## B for Si in plane 1 (site 4, with 3 Ti and 3 Si as neighbours) at a contact of amorphous Ti0.50Si0.50 on Si, sample 13
r2SCAN (unrelaxed) results
segregation energy with respect to a bulk site: -0.74 eV
shift in the Schottky barrier for electrons: 0.095 eV